First-principles data

Q: What does r²SCAN+rVV10 give for a freestanding (112)-oriented tetragonal HfO2 (P42/nmc) thin film with a thickness of 7 cation layers (hkl relative to a 3.6 Å × 3.6 Å × 5.2 Å cell, unpassivated) (remark: not checked against measurements; the film left that phase as it relaxed, and what it became depends on the search)?
A: The cation layer 1–2 spacing (numbering from the higher-E_vac side) is 1.472 Å, the cation layer 2–3 spacing (numbering from the higher-E_vac side) is 2.071 Å, the cation layer 3–4 spacing (numbering from the higher-E_vac side) is 1.809 Å, the cation layer 4–5 spacing (numbering from the higher-E_vac side) is 1.707 Å, the cation layer 5–6 spacing (numbering from the higher-E_vac side) is 2.101 Å and the cation layer 6–7 spacing (numbering from the higher-E_vac side) is 1.451 Å.

Q: What does r²SCAN+rVV10 give for a free-standing ZrO2 slab (parent phase: polar orthorhombic Pca21, orientation: (111), cation layers: 5) (polar axis c, positive face has 1 O swapped out for N and negative face gains an equal number of H⁺ per 46 Å² cell) (remark: not checked against measurements)?
A: The interlayer spacing between cation layers 1 and 2 (numbered from the positively polarized surface) is 2.933 Å, the interlayer spacing between cation layers 2 and 3 (numbered from the positively polarized surface) is 2.969 Å, the interlayer spacing between cation layers 3 and 4 (numbered from the positively polarized surface) is 2.971 Å and the interlayer spacing between cation layers 4 and 5 (numbered from the positively polarized surface) is 2.954 Å.